Calculated properties

[HSE06 on r2SCAN geometries] amorphous Ga-Zn oxide (Ga:Zn = 1:5), O atom (bonded to 1 Ga and 3 Zn; 3.12 Å from the defect) at an O vacancy (charge +2; the missing O was bonded to 4 Zn; nearest metals Zn at 2.1 Å, Zn at 2.4 Å, Zn at 2.6 Å, Zn at 3.0 Å and Ga at 3.2 Å) (remark: such values missed their lab check; a learned potential made the glass; includes a lasting rearrangement of the glass): NQCC C_Q for ¹⁷O = -2.35 MHz
[LAK on r2SCAN geometries] amorphous In-Ga-Zn-O (In:Ga:Zn = 1:1:4), O atom (bonded to 1 In and 3 Zn; 3.07 Å from the defect) at an O vacancy with one H 3.0 Å away (charge -1; as H on metal; the missing O was bonded to 1 In and 2 Zn; the metals nearest to the vacant site are In at 1.5 Å, Zn at 1.7 Å, Zn at 2.6 Å, Ga at 3.1 Å and Zn at 3.1 Å) (remark: such values missed their lab check; a learned potential made the glass; metals trap two of the electrons, and in HSE06 such forms are almost never as stable as charge +1): NQCC C_Q for ¹⁷O = 3.30 MHz
[HSE06 on r2SCAN geometries] amorphous indium gallium oxide with an atomic In:Ga ratio of 2:1, O atom (neighbours Ga at 1.95 Å (which has 5 O), In at 2.11 Å (6 O), In at 2.22 Å (6 O), In at 2.26 Å (6 O); 2.74 Å from the defect) at interstitial H (charge -1; as H on metal; nearest metals In at 1.9 Å, In at 1.9 Å, Ga at 2.6 Å, In at 3.2 Å and Ga at 3.3 Å) (remark: such values missed their lab check; a learned potential made the glass; usually not the lowest form at this charge; includes a lasting rearrangement of the glass; the sign means little, as η is near 1): NQCC C_Q for ¹⁷O = 1.91 MHz, asymmetry parameter of the nuclear quadrupole interaction = 0.97
[LAK on r2SCAN geometries] amorphous In-Ga-Zn oxide (In:Ga:Zn = 2:1:1), O atom (bonded to 4 In at 2.12 to 2.24 Å), defect-free, quenched sample 8 (remark: such values missed their lab check; a learned potential made the glass): NQCC C_Q for ¹⁷O = -2.29 MHz
[LAK on r2SCAN geometries] amorphous In-Ga-Zn-O (In:Ga:Zn = 1:1:2), O atom (bonded to 2 In and 2 Zn; 2.87 Å from the defect) at an O vacancy (charge +2; the missing O was bonded to 4 In; nearest metals In at 2.3 Å, In at 2.4 Å, In at 2.4 Å, Zn at 2.8 Å and In at 3.3 Å) (remark: such values missed their lab check; a learned potential made the glass; includes a lasting rearrangement of the glass): NQCC C_Q for ¹⁷O = -2.26 MHz
[r2SCAN meta-GGA] amorphous In-Ga-Zn-O (In:Ga:Zn = 3:1:1), O atom (bonded to 1 In and 2 Ga; 3.94 Å from the defect) at interstitial H (charge +1; as a hydroxyl; nearest metals Zn at 2.2 Å, In at 2.4 Å, In at 2.6 Å, Ga at 2.6 Å and In at 2.9 Å) (remark: such values missed their lab check; a learned potential made the glass): NQCC C_Q for ¹⁷O = 5.68 MHz, asymmetry parameter of the nuclear quadrupole interaction = 0.40
[HSE06 on r2SCAN geometries] amorphous In-Ga oxide (In:Ga = 1:2), O atom (neighbours Ga at 1.82 Å (which has 5 O), Ga at 1.85 Å (4 O), In at 2.09 Å (6 O); 3.66 Å from the defect) at interstitial H (charge -1; as H on metal; nearest metals Ga at 1.5 Å, Ga at 1.9 Å, Ga at 2.8 Å, In at 3.0 Å and Ga at 3.1 Å) (remark: such values missed their lab check; a learned potential made the glass; usually not the lowest form at this charge): NQCC C_Q for ¹⁷O = 5.02 MHz, asymmetry parameter of the nuclear quadrupole interaction = 0.36
[LAK on r2SCAN geometries] amorphous In-Ga-Zn-O (In:Ga:Zn = 1:4:1), O atom (bonded to 2 Ga and 1 Zn; 3.07 Å from the defect) at an O vacancy (charge 0; the missing O was bonded to 3 Ga; nearest metals Ga at 2.2 Å, Ga at 2.3 Å, Ga at 2.3 Å, Zn at 2.8 Å and Ga at 3.1 Å) (remark: such values missed their lab check; a learned potential made the glass; includes a lasting rearrangement of the glass): NQCC C_Q for ¹⁷O = 4.53 MHz
[LAK on r2SCAN geometries] amorphous gallium zinc oxide with an atomic Ga:Zn ratio of 5:1, O atom (bonded to 3 Ga at 1.85 to 1.94 Å), pristine, quenched model 4 (remark: such values missed their lab check; a learned potential made the glass): NQCC C_Q for ¹⁷O = 6.31 MHz
[r2SCAN meta-GGA] amorphous indium zinc oxide with an atomic In:Zn ratio of 1:3, O atom (bonded to 1 In and 3 Zn; 3.31 Å from the defect) at an O vacancy holding one H (charge +1; as H on metal; the missing O was bonded to 1 In and 3 Zn; nearest metals Zn at 1.8 Å, In at 2.1 Å, Zn at 2.5 Å, Zn at 2.6 Å and Zn at 2.9 Å) (remark: such values missed their lab check; a learned potential made the glass): NQCC C_Q for ¹⁷O = -0.88 MHz, asymmetry parameter of the nuclear quadrupole interaction = 0.52
[r2SCAN with semicore states] amorphous In-Ga-Zn-O (In:Ga:Zn = 2:1:3), O atom (bonded to 1 In, 1 Ga and 2 Zn at 1.84 to 2.54 Å), pristine, quenched model 3 (remark: such values missed their lab check; a learned potential made the glass): NQCC C_Q for ¹⁷O = 2.96 MHz
[r2SCAN meta-GGA] amorphous indium zinc oxide with an atomic In:Zn ratio of 2:1, O atom (bonded to 2 In and 2 Zn; 2.83 Å from the defect) at an O vacancy with one H 3.8 Å away (charge -1; as H on metal; the missing O was bonded to 3 In and 1 Zn; the metals nearest to the vacant site are Zn at 1.8 Å, In at 1.8 Å, In at 2.2 Å, Zn at 2.9 Å and In at 3.2 Å) (remark: such values missed their lab check; a learned potential made the glass; it may ionize in a larger cell; metals trap two of the electrons, and in HSE06 such forms are almost never as stable as charge +1): NQCC C_Q for ¹⁷O = -3.23 MHz, asymmetry parameter of the nuclear quadrupole interaction = 0.13
[r2SCAN meta-GGA] amorphous Ga-Zn oxide (Ga:Zn = 1:2), O atom (bonded to 1 Ga and 3 Zn; to 3 Zn without the defect; 3.99 Å from the defect) at an O vacancy with one H 3.9 Å away (charge -1; as H on metal; the missing O was bonded to 1 Ga and 3 Zn; the metals nearest to the vacant site are Zn at 1.5 Å, Zn at 1.6 Å, Zn at 1.8 Å, Zn at 2.0 Å and Zn at 3.3 Å) (remark: such values missed their lab check; a learned potential made the glass; metals trap two of the electrons, and in HSE06 such forms are almost never as stable as charge +1): NQCC C_Q for ¹⁷O = 2.66 MHz, asymmetry parameter of the nuclear quadrupole interaction = 0.14
[r2SCAN meta-GGA] amorphous indium gallium oxide with an atomic In:Ga ratio of 1:1, O atom (bonded to 2 In and 1 Ga; 2.76 Å from the defect) at interstitial H (charge -1; as H on metal; nearest metals Ga at 1.5 Å, Ga at 1.7 Å, Ga at 2.9 Å, In at 3.0 Å and In at 3.3 Å) (remark: such values missed their lab check; a learned potential made the glass; usually not the lowest form at this charge): NQCC C_Q for ¹⁷O = 6.29 MHz, asymmetry parameter of the nuclear quadrupole interaction = 0.43
[LAK on r2SCAN geometries] amorphous In-Ga-Zn oxide (In:Ga:Zn = 5:1:6), O atom (bonded to 3 In and 1 Ga; 3.34 Å from the defect) at an O vacancy with one H 2.6 Å away (charge -1; as H on metal; the missing O was bonded to 2 In and 2 Zn; the metals nearest to the vacant site are In at 1.6 Å, In at 1.9 Å, Zn at 2.6 Å, Zn at 2.7 Å and Zn at 2.9 Å) (remark: such values missed their lab check; a learned potential made the glass; it may ionize in a larger cell; metals trap two of the electrons, and in HSE06 such forms are almost never as stable as charge +1; the sign means little, as η is near 1): NQCC C_Q for ¹⁷O = 2.79 MHz
[LAK on r2SCAN geometries] amorphous In-Ga-Zn-O (In:Ga:Zn = 1:3:2), O atom (bonded to 1 In, 1 Ga and 1 Zn; 3.77 Å from the defect) at an O vacancy with one H 3.6 Å away (charge -1; as H on metal; the missing O was bonded to 1 Ga and 3 Zn; the metals nearest to the vacant site are Zn at 1.2 Å, Ga at 1.6 Å, Zn at 2.4 Å, Ga at 3.0 Å and Ga at 3.5 Å) (remark: such values missed their lab check; a learned potential made the glass; metals trap two of the electrons, and in HSE06 such forms are almost never as stable as charge +1): NQCC C_Q for ¹⁷O = 3.98 MHz
[LAK on r2SCAN geometries] amorphous indium zinc oxide with an atomic In:Zn ratio of 1:5, O atom (bonded to 3 Zn; to 4 Zn without the defect; 3.89 Å from the defect) at interstitial H (charge +1; as a hydroxyl; nearest metals Zn at 2.2 Å, Zn at 2.3 Å, Zn at 2.4 Å, Zn at 2.5 Å and Zn at 2.6 Å) (remark: such values missed their lab check; a learned potential made the glass): NQCC C_Q for ¹⁷O = 3.04 MHz
[LAK on r2SCAN geometries] amorphous indium gallium oxide with an atomic In:Ga ratio of 3:1, O atom (bonded to 1 In and 2 Ga at 1.87 to 2.27 Å), pristine, quenched model 5 (remark: such values missed their lab check; a learned potential made the glass): NQCC C_Q for ¹⁷O = -3.99 MHz
[LAK on r2SCAN geometries] amorphous In-Ga-Zn oxide (In:Ga:Zn = 2:1:2), O atom (bonded to 1 In, 1 Ga and 1 Zn; 3.60 Å from the defect) at an O vacancy (charge +2; the missing O was bonded to 2 In and 1 Ga; nearest metals Ga at 2.0 Å, In at 2.4 Å, In at 2.4 Å, Zn at 3.1 Å and Ga at 3.3 Å) (remark: such values missed their lab check; a learned potential made the glass): NQCC C_Q for ¹⁷O = 5.32 MHz
[r2SCAN with semicore states] amorphous indium zinc oxide with an atomic In:Zn ratio of 1:2, O atom (bonded to 4 Zn at 1.94 to 2.07 Å), pristine, quenched model 5 (remark: such values missed their lab check; a learned potential made the glass): NQCC C_Q for ¹⁷O = -3.15 MHz
[r2SCAN meta-GGA] amorphous indium zinc oxide with an atomic In:Zn ratio of 1:1, O atom (bonded to 4 Zn; 3.16 Å from the defect) at interstitial H (charge -1; as H on metal; nearest metals In at 1.8 Å, In at 2.7 Å, Zn at 2.9 Å, In at 2.9 Å and Zn at 3.5 Å) (remark: such values missed their lab check; a learned potential made the glass; the structure isn't a minimum in HSE06; usually not the lowest form at this charge; the sign means little, as η is near 1): NQCC C_Q for ¹⁷O = 2.27 MHz, asymmetry parameter of the nuclear quadrupole interaction = 0.98
[HSE06 on r2SCAN geometries] Ga₂O₃ with an amorphous structure, O atom (bonded to 3 Ga; 2.75 Å from the defect) at an O vacancy holding one H (charge +1; as H on metal; the missing O was bonded to 3 Ga; nearest metals Ga at 1.7 Å, Ga at 1.9 Å, Ga at 2.8 Å, Ga at 2.9 Å and Ga at 3.2 Å) (remark: such values missed their lab check; a learned potential made the glass): NQCC C_Q for ¹⁷O = 5.88 MHz
[LAK on r2SCAN geometries] amorphous In-Ga-Zn-O (In:Ga:Zn = 2:3:1), O atom (bonded to 1 In and 2 Ga; 2.85 Å from the defect) at an O vacancy with one H 2.5 Å away (charge -1; as H on metal; the missing O was bonded to 2 Ga and 1 Zn; the metals nearest to the vacant site are Ga at 1.4 Å, Zn at 1.6 Å, Ga at 2.9 Å, Ga at 3.4 Å and Zn at 3.4 Å) (remark: such values missed their lab check; a learned potential made the glass; metals trap two of the electrons, and in HSE06 such forms are almost never as stable as charge +1): NQCC C_Q for ¹⁷O = 3.55 MHz
[r2SCAN with semicore states] amorphous gallium zinc oxide with an atomic Ga:Zn ratio of 2:1, O atom (bonded to 2 Ga and 1 Zn at 1.84 to 1.96 Å), pristine, quenched model 5 (remark: such values missed their lab check; a learned potential made the glass): NQCC C_Q for ¹⁷O = 5.33 MHz